Simulation summary

1. tetragonal hafnium silicate (space group I4_1/amd), V_O-N_O, charge -1: DFT-r2SCAN Bader charge on a single Hf atom at 1.7 Å from the defect centre 2.58 e, Bader charge on a single Hf atom at 1.8 Å from the defect centre 2.59 e, Bader charge on a single Si atom at 2.5 Å from the defect centre 1.88 e, q_Bader(O) averaged over 4 atoms 2.7 Å from the defect center -1.48 e, Bader charge on a single Si atom at 2.8 Å from the defect centre 3.14 e, Bader charge on a single O atom at 3.0 Å from the defect centre -1.50 e
2. single Ta-for-Mo substitution in the uppermost atomic plane of Mo(110): r2SCAN+rVV10 on rescaled rev-vdW-DF2 geometries (remark: the same calculation in rev-vdW-DF2 missed its lab check on pure metals; run without spin, though it may be magnetic) energy to replace one molybdenum atom with tantalum using the elemental solids as reservoirs -0.58 eV, E_seg (vs. equivalent site 4.4 Å deep, negative when this site is preferred) 0.00 eV
3. one additional Ru atom in an H-free amorphous SiOC network with 9% C, charge 0, mean over cells' lowest sites: DFT-r2SCAN (remark: not checked against measurements; the glass is a bond-switching model) E_sol (ref. bulk Ru) 3.32 eV, formation energy with μ_Ru set to the energy of an isolated Ru atom -2.95 eV
4. CoAl (space group Pm-3m), in tension along [111], other stresses relaxed: RPBE true tensile stress at 30% strain 25.5 GPa, true tensile stress at 32.5% strain 24.9 GPa